First-principles data

Compound  Symmetry  Case  Theory  Remark  Result  experiment
monoclinic Ti10CuSb5  C2  neutral interstitial H, cell size N_atoms = 32  vdW-DF-cx  -  N(E) within ~0.4 eV of E_F 0.923 states/eV per atom  -
Fe2Se3  R-3c  -  DFT-PBEsol  -  N(E) within ~0.4 eV of E_F 0.849 states/eV per atom  -
tetragonal SmBi2O4Cl  P4/mmm  Ge-for-Bi substitution, site fraction 1/8  DFT-PBEsol  -  N(E) within ~0.4 eV of E_F 0.693 states/eV per atom; spin polarization ratio near the Fermi energy 95.65 %; net spin magnetisation per cell 19 μB; maximum site-projected spin moment 4.923 μB  -
Pd5CuAl6  P2/m  -  HSE03  -  N(E) within ~0.4 eV of E_F 0.226 states/eV per atom  -
FeGe2  I4/mcm  -  DFT-PBEsol  -  N(E) within ~0.4 eV of E_F 0.550 states/eV per atom; spin polarization ratio near the Fermi energy -30.40 %; maximum site-projected spin moment 1.194 μB  ordered moment 1 μB (for Fe, 4.2 K, approximate)
Fe6CoPt2Ni  P4mm  Cu substituting for Fe (next to 4 Fe and 8 Pt), 16.7% Cu  hybrid DFT (HSE06)  -  N(E) within ~0.4 eV of E_F 0.317 states/eV per atom; spin polarization ratio near the Fermi energy -32.38 %; net spin magnetisation per cell 18.69 μB; maximum site-projected spin moment 3.562 μB  -
cubic LiSr2RuO6  Fm-3m  neutral Li-on-Ru antisite defect, cell size N_atoms = 40  DFT (r2SCAN)  -  N(E) within ~0.4 eV of E_F 0.619 states/eV per atom  -
rhombohedral Hf3Ti4C2N5  R3m  -  optB88-vdW  -  N(E) within ~0.4 eV of E_F 0.343 states/eV per atom  -
CaFeCoC2  I-4m2  Cd substituting for Ca, 1 in 5  hybrid DFT (HSE06)  -  N(E) within ~0.4 eV of E_F 0.212 states/eV per atom  -
rhombohedral Ag3Cu2  R-3m  -  DFT-PBEsol  -  N(E) within ~0.4 eV of E_F 0.286 states/eV per atom  -
orthorhombic Y5Ga2Sn  Fmmm  -  hybrid DFT (HSE06)  -  N(E) within ~0.4 eV of E_F 0.710 states/eV per atom  -
orthorhombic VNi5  Cmmm  -  DFT (r2SCAN)  -  N(E) within ~0.4 eV of E_F 1.082 states/eV per atom  -
MgLaCuZn  F-43m  -  N12  -  N(E) within ~0.4 eV of E_F 0.606 states/eV per atom  -
tetragonal Y2IrPd3Ga4  P-4m2  Pt-for-Ir substitution, site fraction 1/4  r²SCAN+SOC  -  N(E) within ~0.4 eV of E_F 0.511 states/eV per atom  -
monoclinic Sr3Pt7Zn2  C2/m  Ga-for-Zn substitution, site fraction 1/6  r²SCAN+rVV10  -  N(E) within ~0.4 eV of E_F 0.425 states/eV per atom  -
Nb5Mo  P4/mmm  -  HISS  -  N(E) within ~0.4 eV of E_F 0.997 states/eV per atom  -
B2 MnPd  Pm-3m  Cd-for-Pd substitution, site fraction 1/16  DFT (r2SCAN)  not the ground state  N(E) within ~0.4 eV of E_F 0.431 states/eV per atom; spin polarization ratio near the Fermi energy -30.07 %; net spin magnetisation per cell 72.6 μB; maximum site-projected spin moment 4.251 μB  -
cubic Mo3Ni  Pm-3n  neutral missing Mo atom, cell size N_atoms = 32  DFT (r2SCAN)  -  N(E) within ~0.4 eV of E_F 1.034 states/eV per atom  -
cubic BaYB12  Fm-3m  neutral missing Y atom, cell size N_atoms = 56  MS0  -  N(E) within ~0.4 eV of E_F 0.047 states/eV per atom  -
tetragonal BaMg8Al4  I4/mmm  Au-for-Mg substitution (10-fold site), site fraction 1/32  DFT-PBEsol  -  N(E) within ~0.4 eV of E_F 0.397 states/eV per atom  -
tetragonal La2TiIr4Ge3  P-4m2  neutral La self-interstitial, cell size N_atoms = 30  TASK  doubtful: the average over energy may be far from the value at the Fermi level itself, and can even change the other way  N(E) within ~0.4 eV of E_F 0.485 states/eV per atom  -
rhombohedral Mg2TiIn3S8  R-3m  Al-for-Mg substitution, site fraction 1/4  DFT (r2SCAN)  -  N(E) within ~0.4 eV of E_F 0.192 states/eV per atom; spin polarization ratio near the Fermi energy 69.17 %; net spin magnetisation per cell 2.862 μB; maximum site-projected spin moment 1.065 μB  -
PdPt2Sb2  R-3m  Si substituting for Sb, 1 in 14  MS1  -  N(E) within ~0.4 eV of E_F 0.374 states/eV per atom  -
PdPtNi2Ge2  P4mm  Ga substituting for Ge (next to 4 Ni, 1 Pd and 4 Pt), 1 in 8  r²SCAN+SOC  -  N(E) within ~0.4 eV of E_F 0.217 states/eV per atom  -
Ti3AuC  Cmcm  Si substituting for C, 1 in 6  DFT-PBEsol  -  N(E) within ~0.4 eV of E_F 0.801 states/eV per atom  -
tetragonal RbCu4Se3  P4/mmm  Zn-for-Cu substitution, site fraction 1/16  hybrid DFT (HSE06)  -  N(E) within ~0.4 eV of E_F 0.301 states/eV per atom  -
tetragonal Y2Co4Si3P  P4mm  -  hybrid DFT (HSE06)  -  N(E) within ~0.4 eV of E_F 0.299 states/eV per atom; maximum site-projected spin moment 0.905 μB  -
Mg2Ir5B2As  P4/mbm  -  hybrid DFT (HSE06)  -  N(E) within ~0.4 eV of E_F 0.192 states/eV per atom  -
cubic YScAl4  F-43m  -  DFT (r2SCAN)  -  N(E) within ~0.4 eV of E_F 0.510 states/eV per atom  -
Ru2Si  Pnma  Mn substituting for Si, 1 in 8  GAM  -  N(E) within ~0.4 eV of E_F 0.816 states/eV per atom  -
tetragonal ordered RuGe0.125Si0.875  P4/mmm  neutral missing Si atom (site 5 of 5), cell size N_atoms = 32  AM05  -  N(E) within ~0.4 eV of E_F 0.304 states/eV per atom  -
cubic Nb6NiAu  Pm-3  -  MS-PBEl  -  N(E) within ~0.4 eV of E_F 1.157 states/eV per atom  -